Computed values

Rb2Pb2S3 (C2/c) by r2SCAN+rVV10 → shear modulus 6 GPa, Young's modulus 15 GPa
KBC2N4 (I-42d, no. 122) by DFT-r2SCAN → energy of formation -0.41 eV per atom
VReTcP (I-4, no. 82) by DFT-PBE → density 11.27 g/cm³, energy above competing phases 31 meV/atom, cohesive energy 6.36 eV/atom, states at Fermi level 0.67 per eV per atom
PaIr3B2 (P6/mmm, no. 191) by DFT-r2SCAN → calculated band gap 0.00 eV
FeSb2O6 (P42/mnm) by DFT-r2SCAN → density 6.36 g/cm³, energy above competing phases 9 meV/atom, cohesive energy 4.53 eV/atom, states at Fermi level 0.18 per eV per atom
ScCrO4 (I41/amd, no. 141) by r2SCAN+U → volume 11.6 Å³ per atom
Ba2TiReO6 (P4/mmm) by DFT-r2SCAN → largest atomic moment 1.11 μB, magnetisation 0.00 T, lead of parallel spins over the best other order -363 meV per magnetic atom
Cr3C2 (Cmcm, no. 63) by DFT-PBE → net moment 0.00 μB per atom
Ni5W2O12 (P-31m) by r2SCAN+U → calculated least direct gap 2.00 eV
Rb2OSeCl4 (Cmcm, no. 63) by r2SCAN+rVV10 → calculated band gap 3.29 eV
Si2H4O(OH)F (P1, no. 1) by r2SCAN+D4 → energy of formation -1.21 eV per atom
Mn4Co4BP3 (Pmn21, no. 31) by DFT-r2SCAN → density 7.11 g/cm³, energy above competing phases 36 meV/atom, cohesive energy 4.55 eV/atom, states at Fermi level 0.32 per eV per atom
RaSr2I6 (P-31m, no. 162) by r2SCAN+rVV10 → density 4.30 g/cm³, energy above competing phases 63 meV/atom, cohesive energy 3.51 eV/atom
Lu2GaAlO6 (Ibca, no. 73) by DFT-HSE06 → calculated least direct gap 5.63 eV, density 7.79 g/cm³, energy above competing phases 38 meV/atom
CsBiHf2O6 (Pmc21, no. 26) by DFT-PBEsol → density 9.04 g/cm³
S7O (Cc, no. 9) by r2SCAN+D4 → net moment 0.00 μB per atom
C2H7As (Cmc21, no. 36) by r2SCAN+D4 → energy of formation -0.09 eV per atom
CaYFeTe4 (Pmm2) by DFT-HSE06 → calculated band gap 0.00 eV
LiMn5Au3 (Amm2, no. 38) by DFT-r2SCAN → energy of formation -0.34 eV per atom
Ti3Fe8Al (P3m1) by DFT-r2SCAN → energy of formation -0.20 eV per atom
Na3FeF6 (Fm-3m, no. 225) by r2SCAN+U → energy of formation -2.81 eV per atom
CsAu5Si2P8 (Pm, no. 6) by DFT-r2SCAN → net moment 0.00 μB per atom
β-Li5AlO4 by DFT-PBEsol → energy of formation -2.24 eV per atom
cubic CsK2Sb by r2SCAN+rVV10 → bulk modulus 16 GPa
Cs2HgSbI6 (Fm-3m, no. 225) by DFT-r2SCAN → density 4.88 g/cm³, energy above competing phases 46 meV/atom, cohesive energy 2.12 eV/atom, states at Fermi level 0.22 per eV per atom
Li3CoMnO5 (C2/m, no. 12) by DFT-r2SCAN → calculated least direct gap 1.77 eV
Ta2NbB3S2 (P3m1, no. 156) by r2SCAN+rVV10, for its lowest face → surface energy 0.20 J/m², work function 5.72 eV
LuTeF (Cmcm, no. 63) by r2SCAN+rVV10 → net moment 0.00 μB per atom
TlLaHf2S6 (Pmn21, no. 31) by r2SCAN+rVV10 → volume 22.9 Å³ per atom
Ra2PaSbO6 (R-3) by DFT-r2SCAN → net moment 0.00 μB per atom
NaAgCl4 (P21/c, no. 14) by HSEsol → volume 25.6 Å³ per atom
U2BeSi4B3 (Pmm2, no. 25) by DFT-r2SCAN → largest atomic moment 1.56 μB, magnetisation 0.00 T, size of the spin polarisation at Fermi level 0.0 %, lead of parallel spins over the best other order -51 meV per magnetic atom